r2SCAN+rVV10 run on initially bare m-WO3(001) after substitution of 2.8 O/nm² by 2 Cl per O removed, 1.08 nm² cell (remark: from a provisional projection) finished: mean ICOHP for Cl-W pairs where the added Cl binds to 1 W = -5.07 eV, avg. Cl-W bond order from ICOBI, added Cl on 1 W = 0.86